First-principles data

DFT (LDA) run on InGaSe2 (P3m1) (remark: doubtful: it includes the strain energy of another functional's geometry) finished: formation energy from the elements = -0.48 eV per atom
DFT-r2SCAN run on InAlSb2 (R3m) finished: calculated band gap = 0.66 eV